Compound; Symmetry; Case; Functional; Remark; Theoretical smallest direct gap [eV]
orthorhombic SiGeC₁₄; Imm2; ε_biax = -0.75% in the (100) plane; HSE06@PBE; -; 2.707
orthorhombic Ta₃N₅; Cmcm; -; PBEsol; -; 1.365
In2GaPAs2; Cm; -; HSE06@PBE; -; 0.817
tetragonal AgZnBiS₄; I4̄; at p = 0.5 GPa; PBE+D3(BJ); doubtful: the gap is so narrow that the bands may be crossed or inverted; 0.074